DFT results

[DFT (r2SCAN)] cesium lithium yttrium iodide (Cs2LiYI6) (Fm-3m, No. 225), neutral vacancy on the cesium sublattice, calculated in a cell of 40 atoms (remark: doubtful): total magnetic moment per cell = 0.994 μB
[DFT (r2SCAN)] barium calcium zinc sulfide (BaCaZnS3) (Cmcm, No. 63), neutral vacancy on the sulfur sublattice (5-fold site), 36-atom simulation cell, with respect to the elemental phases: E_form = 3.62 eV
[DFT (LDA)] NiAs-type NiS (remark: doubtful): mean Fermi velocity ⟨vF⟩ = 3.731 10⁵ m/s
[DFT (PBEsol)] VMoFe2 intermetallic (P4/mmm, No. 123), (110) face, 5.8 Å thick (remark: doubtful): vacuum work function = 4.69 eV
[DFT (LDA)] As1 Cu1 Se2 (Pna21, No. 33): calculated direct band gap = 0.281 eV
[BLYP+D3] As2 Ba1 O8 Se1 (C2/m, No. 12): cell volume per atom = 15.8 Å³ per atom
[r²SCAN+rVV10] copper lead fluoride (CuPbF6) (P-1, No. 2): maximum local spin moment = 0.807 μB
[DFT (PBEsol)] Au12Ag3Cu intermetallic (P4/mmm, No. 123), neutral antisite copper on the silver sublattice (site 2 of 2), calculated in a cell of 32 atoms: electronic density of states near the Fermi level (within about 0.4 eV) = 0.291 states/eV per atom
[r²SCAN+SOC] iridium boride (Ir3B2) (Fdd2, No. 43), (010) face, 9.0 Å thick: surface energy σ = 2.78 J m⁻²
[PET-OMat-S (machine-learned potential)] hafnium zinc indium nitride (Hf4ZnInN2) (P-6m2, No. 187), neutral vacancy on the nitrogen sublattice, 32-atom simulation cell, with respect to the elemental phases: E_form = 3.99 eV
[rev-vdW-DF2] thallium bromide (TlBr) (Cmcm, No. 63), neutral vacancy on the bromine sublattice, 24-site supercell, μ_Br at the Br-rich limit: E_form = 3.12 eV
[hybrid DFT (HSE06)] ordered Cd0.2Hg0.8Te (Cm, No. 8), aluminum incorporated on the mercury sublattice (site 2 of 2), 1 of 12 replaced (remark: doubtful): substitution energy = -0.06 eV
[DFT (r2SCAN)] lithium barium niobium oxide (LiBa3Nb2O9) (P-3m1, No. 164), neutral antisite lithium on the niobium sublattice, calculated in a cell of 30 atoms: electronic density of states near the Fermi level (within about 0.4 eV) = 0.884 states/eV per atom
[r²SCAN+SOC] hafnium tantalum nitride (HfTaN2) (P-3m1, No. 164), (10-10) face, 10.3 Å thick: electronic density of states near the Fermi level (within about 0.2 eV) = 0.084 states/eV per atom
[PBEsol+DMFT] Ti5VPb2O (Cm): largest long-lived d-shell local moment in the paramagnetic state = 0.468 μB, max. d-shell μ_inst = 1.950 μB, effective mass enhancement = 1.410
[vdW-DF-cx] HfTaN (P4/nmm), (100) surface, 6.5 Å film: electronic density of states near the Fermi level (within about 0.2 eV) = 0.663 states/eV per atom
[DFT (r2SCAN)] MnFe4PtNi4 intermetallic (P4mm, No. 99), (110) face, 7.2 Å thick: vacuum work function = 4.58 eV
[DFT (PBEsol)] ordered CdS0.2Te0.8 (11-20) surface (R3m, No. 160), 6.8 Å thick: surface energy σ = 0.28 J m⁻²
[PET-OMAD-S (machine-learned potential)] ordered Sc2S0.5Se2.5 (C2/m, No. 12), neutral antisite sulfur on the selenium sublattice (site 1 of 3), 30-atom simulation cell, with respect to the elemental phases: E_form = -0.38 eV
[PET-MAD-S 1.6 (machine-learned potential)] lanthanum thallium sulfide (La5TlS4) (I4/m, No. 87): cell volume per atom = 27.4 Å³ per atom
[DFT (r2SCAN)] Rh3Cu5 (R-3m): electronic density of states near the Fermi level (within about 0.4 eV) = 0.878 states/eV per atom
[DFT (r2SCAN)] TaRh2Zn intermetallic (I4/mmm, No. 139), (100) face, 10.2 Å thick: mean nearest-neighbor separation = 2.638 Å, extent of the slab's atomic coordinates along the surface normal = 8.512 Å, shortest interatomic distance = 2.602 Å
[HISS] Nb5Mn intermetallic (P4/mmm, No. 123), (110) face, 9.0 Å thick: electronic density of states near the Fermi level (within about 0.2 eV) = 0.795 states/eV per atom
[TM] CaFe2C2 (Fddd): electronic density of states near the Fermi level (within about 0.4 eV) = 0.355 states/eV per atom
[DFT (LDA)] Cs2TeCl4I2 (I4/m), neutral Te vacancy, 36-atom cell, from the pure elements (remark: doubtful: it includes the strain energy of another functional's geometry): E_form = 3.43 eV
[HSEsol] GeSiO4 (Cmmm), (010) surface, 6.1 Å film: electron affinity = 4.70 eV
[DFT (PBEsol)] C1 Si1 V3 (Cmcm, No. 63): B0 = 231 GPa
[hybrid DFT (HSE06)] La4RhPd intermetallic (P4/mcc, No. 124): calculated bandgap = 0.00 eV
[HSE06+D3(BJ)] BaSrAs4F16 (C2/m): calculated bandgap = 6.41 eV
[PET-OMat-S (machine-learned potential)] Pt8Ni (I4/mmm): GH = 53.53 GPa, Young's modulus E in the Hill approximation = 148.9 GPa, elastic modulus C11 = 313.3 GPa, elastic modulus C12 = 164.1 GPa, elastic modulus C13 = 206.0 GPa, elastic modulus C33 = 267.5 GPa
[PBEsol+U] trirutile NiTa2O6, arsenic incorporated on the nickel sublattice, 1 of 4 replaced: total magnetic moment per cell = 5.005 μB, maximum local spin moment = 1.773 μB
[optB86b-vdW] MoPt3 intermetallic (Pmmm, No. 47), nickel incorporated on the platinum sublattice (next to 4 Mo and 8 Pt), doped with 16.7% nickel: electronic density of states near the Fermi level (within about 0.4 eV) = 0.870 states/eV per atom